{"formula": "rutile SnO2", "sg": "P42/mnm", "case": "Zn on Sn's site, charge -1, spin 1/2, about Cs symmetry, nucleus: Sn with 6 O at 2.06 to 2.07 Å, 3.72 Å from the atom with the most spin", "xc": "HSE06", "remark": "the isotropic part lacks core polarization", "isotropic ¹¹⁹Sn hyperfine coupling constant A_iso [MHz]": 8.45, "axial component b of the tin-119 hyperfine tensor (A∥ = A_iso + 2b) [MHz]": -0.46}